Simulation summary

cubic perovskite CdCsF3 (-1% biaxial strain in the (001) plane) was studied in DFT-PBEsol, where its electron effective mass equals 0.40 m0.
wurtzite OZn [P6_3mc] (+1.6% biaxial strain in the (0001) plane, other dimensions held) was studied in DFT-PBEsol, where its electron effective mass equals 0.12 m0. Experiment gives unstrained OZn (wurtzite, P63mc) an electron mass of 0.28 m_e (isotropic).
half-Heusler TiCoSb [F-43m] was studied in DFT (LDA), where its electron effective mass equals 2.02 m0.
cubic InP [F-43m] (at 4 GPa) was studied in DFT-PBE, where its electron effective mass equals 0.06 m0. In experiments on InP (F-43m) at ambient pressure, the electron mass is 0.077 m_e (at Γ).
cubic AsB (-1.2% biaxial strain in the (111) plane) was studied in WC, where its electron effective mass equals 0.30 m0.
Within DFT-PBE, rock-salt BaS [Fm-3m] (-2% biaxial strain in the (001) plane) (remark: doubtful) is found to have an electron effective mass of 0.43 m0.
Within rVV10, B2NP [I-42d] (+1% biaxial strain in the (110) plane) is found to have an electron effective mass of 0.36 m0.
Within r²SCAN+D4, rock-salt FNa [Fm-3m] (-1% uniaxial strain along [110]) is found to have an electron effective mass of 0.57 m0.
Within r²SCAN+D3(BJ), antifluorite Na2Te (at 6 GPa) is found to have an electron effective mass of 0.41 m0.
α-LiAlO2 [R-3m] (+0.8% biaxial strain in the (11-20) plane) was studied in DFT-PBE, where its electron effective mass equals 0.51 m0.
Within revTPSS, Al2BGaN4 [I-42m] is found to have an electron effective mass of 0.39 m0.
Within DFT-r2SCAN, AlBN2 [P-4m2] is found to have an electron effective mass of 0.40 m0.
KLiTe [P4/nmm] (at 1 GPa) was studied in vdW-DF-C09, where its electron effective mass equals 0.24 m0.
Ba2IP [R-3m] was studied in DFT-PBEsol, where its electron effective mass equals 0.44 m0.
ClH3Li4 [Pm-3m] was studied in r²SCAN+rVV10 (remark: doubtful), where its electron effective mass equals 0.53 m0.
Within DFT-PBEsol, PtS [P42/mmc] (-1.5% uniaxial strain along [001]) is found to have an electron effective mass of 1.12 m0.
AlIn2N3 [I-4m2] was studied in DFT-PBEsol, where its electron effective mass equals 0.08 m0.
rock-salt CaTe [Fm-3m] was studied in DFT-PBE, where its electron effective mass equals 0.34 m0.
Within DFT (LDA), Al3As2Sb [I-4m2] (remark: doubtful) is found to have an electron effective mass of 0.33 m0.
KTe2Y [R-3m] (on the lattice of KLaTe2) was studied in DFT (LDA), where its electron effective mass equals 0.50 m0.
Within DFT (LDA), Ag3Br4K [Pm-3m] is found to have an electron effective mass of 0.19 m0.
MgO3Zn2 [I-4m2] (+4.5% uniaxial strain along [001]) was studied in GLLB-SC, where its electron effective mass equals 0.32 m0.
Within GFN1-xTB (tight binding), wurtzite BN (+0.8% biaxial strain in the (11-20) plane) is found to have an electron effective mass of 1.45 m0.
Within DFT-r2SCAN, AlInN3Sc [P3m1] is found to have an electron effective mass of 0.58 m0.